Computed values

ordered Mg0.5Hg0.5Se (space group P-4m2) / vdW-DF-C09 (remark: doubtful: it includes the strain energy of another functional's geometry) / mixing enthalpy with respect to F-43m MgSe and F-43m HgSe 8.415 meV per atom